{"formula": "ordered W0.75Mo0.25S2", "sg": "Pmm2, #25", "case": "(010) biaxial strain, ε = -1.5%", "xc": "GFN1-xTB (tight binding)", "volume [Å³/atom]": 17}